- Mg2OsH6 (Fm-3m): vdW-DF-C09 theoretical widest gap near the Fermi level 3.334 eV, theoretical gap between filled and empty levels 3.334 eV
- hcp yttrium (P6₃/mmc, hexagonal): PBEsol (remark: doubtful) mean Fermi velocity 2.657 10⁵ m/s
- HfZrO4 (Pban): PBE0@PBE theoretical band gap 6.98 eV
- (10-10)-oriented wurtzite aluminum phosphide surface (P6₃mc, hexagonal), 10.0-Å-thick slab: PBEsol surface energy 0.87 J/m2
- Mn-Fe-Co compound Mn₂Fe₂Co (C2/m, monoclinic): optB86b-vdW (remark: doubtful: it includes the strain energy of another functional's geometry) formation energy 0.09 eV/atom
- orthorhombic PtSi (Pnma), (010) surface, 7.2 Å film: PET-MAD-S 1.6 (machine-learned potential) surface energy 1.60 J/m2
- Hf₂ZrS₂Se₄ (Cm, monoclinic), two-dimensional (2D) nanosheet, N = 2 layers: r2SCAN+D3(BJ) (remark: doubtful) electron affinity 5.04 eV
- boron thiophosphate (BPS₄) (I-4, tetragonal), (100) slab, 5.3-Å-thick slab: r2SCAN ionization potential 6.11 eV
- HfPtGe2 (Pmn21), (100) surface, 7.7 Å film: PBEsol work function 4.45 eV
- TiSiC₂ (P3m1, trigonal), N dopant on a C site (N_C) (site 6 of 8), site fraction 1/24: PBEsol lattice constant a 3.166 Å, lattice constant c 21.23 Å, mean distance from the doped site to its 4 nearest neighbours 1.964 Å, change in volume per atom -0.417 %
- tin platinum selenide (SnPtSe₄) (P2/m, monoclinic), Sb dopant on a Se site (Sb_Se) (next to 1 Pt and 2 Sn), site fraction 1/16: LDA density of states within about 0.4 eV of the Fermi level 0.263 states/eV per atom
- yttrium bromide (YBr₃) (C2/m, monoclinic), two-dimensional (2D) nanosheet, 1L: PBE+D3(BJ) cleavage energy 0.17 J/m2
- ordered In₀.₅Ga₀.₅S (R3m, rhombohedral): PBE+D3(BJ) lattice constant a 3.723 Å, lattice constant c 23.63 Å
- Th2Cu (I4/mcm): PET-MAD-S 1.6 (machine-learned potential) formation energy -0.16 eV/atom
- indium gallium aluminum phosphide (In₃Ga₃Al₂P₈) (C2, monoclinic): PET-OMat-S (machine-learned potential) formation energy -0.39 eV/atom
- Pd2Ga (Pnma), (001) surface, 15.6 Å film: r2SCAN+rVV10 (remark: doubtful: it includes the strain energy of another functional's geometry) surface energy 1.85 J/m2
- Co-Cu compound CoCu (C2/m, monoclinic), (100) slab, 8.2-Å-thick slab: PBE mean distance to the nearest neighbour 2.431 Å, distance between the film's outermost nuclei 6.324 Å, shortest distance between two atoms 2.378 Å
- InAlAsSb (R3m, rhombohedral), Ga dopant on an Al site (Ga_Al), site fraction 1/7: PBEsol lattice constant a 4.307 Å, lattice constant c 21.34 Å, mean distance from the doped site to its 4 nearest neighbours 2.599 Å, change in volume per atom 0.121 %
- (111)-oriented L12 TiZn₃ surface, 6.7-Å-thick slab: PBE (remark: doubtful: it includes the strain energy of another functional's geometry) surface energy 1.54 J/m2
- Ti2SiGeO8 (Immm): WC hole mass (harmonic mean over directions) 1.652 m_e
- In2Ga3AlSb6 (P1), neutral In vacancy (site 2 of 2), 24-atom cell, from the pure elements: PBE (remark: doubtful) formation energy 1.99 eV
- (11-20)-oriented C₇Si surface (P3m1, trigonal), 6.6-Å-thick slab: PBEsol mean distance to the nearest neighbour 1.519 Å, distance between the film's outermost nuclei 6.081 Å, shortest distance between two atoms 1.364 Å
- MgScGaO4 (R3m): LDA lattice constant a 3.269 Å, lattice constant c 24.80 Å, density 4.407 g/cm³, mean distance to the nearest neighbour 1.952 Å, mean distance from Ga to its 5 nearest neighbours 1.906 Å
- platinum (Pt) (Fm-3m, cubic), neutral Pt interstitial (Ptᵢ), 27-atom supercell, referenced to the pure elements: r2SCAN formation energy 8.14 eV